First-principles data

Ge3Si4C7 (R3m) / vdW-DF3-opt2 / average volume per atom 11.1 A^3/atom
IrPbRbH6 (F-43m) / LDA / average volume per atom 12.7 A^3/atom
CuPN2 (I-42d) / GW (G0W0@PBE) / calculated minimum direct band gap 2.843 eV
CuZnV4C2 (P-6m2) / PET-MAD-S 1.6 (machine-learned potential) / lowest Γ-point phonon frequency excluding acoustic modes (imaginary reported as negative) 72.90 cm-1